Computed values

strained cells' levels (r²SCAN, without spin-orbit coupling) gives Mg2In2Se5 (P-3m1) a deformation potential constant E1 for electrons of 3.2 eV.
strained cells' levels (r²SCAN, without spin-orbit coupling) gives MgSnAsP (I212121) a deformation potential constant E1 for electrons of 4.3 eV.
strained cells' levels (r²SCAN, without spin-orbit coupling) predicts that ScGaO3 (Pnma) has a deformation potential constant E1 for electrons of 4.4 eV.
strained cells' levels (r²SCAN, without spin-orbit coupling) predicts that Ag2CdGeS4 (Pna21) has a deformation potential constant E1 for electrons of 4.9 eV.
strained cells' levels (r²SCAN, without spin-orbit coupling) predicts that NaSb3O4Br2 (Amm2) has a deformation potential constant E1 for electrons of 4.5 eV.
strained cells' levels (r²SCAN, without spin-orbit coupling) predicts that Nb2Te9 (P-1) has a deformation potential constant E1 for electrons of 1.3 eV.
strained cells' levels (r²SCAN, without spin-orbit coupling) predicts that kesterite Cu2ZnSiS4 (I-4) has a deformation potential constant E1 for electrons of 7.0 eV.
strained cells' levels (r²SCAN, without spin-orbit coupling) predicts that ZnIn2Se4 (I-4) has a deformation potential constant E1 for electrons of 2.9 eV.
strained cells' levels (r²SCAN, without spin-orbit coupling) predicts that AgIn2PSe2 (I-4m2) has a deformation potential constant E1 for electrons of 4.8 eV.
strained cells' levels (r²SCAN, without spin-orbit coupling) predicts that Cu2GaAlSe4 (I-4) has a deformation potential constant E1 for electrons of 6.2 eV.
strained cells' levels (r²SCAN, without spin-orbit coupling) predicts that RhSbTe (P213) has a deformation potential constant E1 for electrons of 2.3 eV.
strained cells' levels (r²SCAN, without spin-orbit coupling) gives rock-salt RbBr a deformation potential constant E1 for electrons of 1.5 eV.
strained cells' levels (r²SCAN, without spin-orbit coupling) gives Be4Te3Se (P-43m) (temperature: 300, bands: hse06, carriers: electrons, doping: 19) a deformation potential constant E1 for electrons of 1.9 eV.
strained cells' levels (r²SCAN, without spin-orbit coupling) gives beta-LiGaO2 a deformation potential constant E1 for electrons of 1.8 eV.
strained cells' levels (r²SCAN, without spin-orbit coupling) gives SnGeO4 (Cmmm) a deformation potential constant E1 for electrons of 11.7 eV.
strained cells' levels (r²SCAN, without spin-orbit coupling) gives Cs2Te3 (Cmc21) a deformation potential constant E1 for electrons of 1.1 eV.